DFT results

compound, space group, system, functional, surface energy σ [J m⁻²]
GeHfRh(10-10) surface, #189, 22.7 Å slab, r²SCAN, 2.38
BiMgO3(11-20) surface, #148, 11.1 Å slab, r²SCAN+D3(BJ)-ATM, 1.02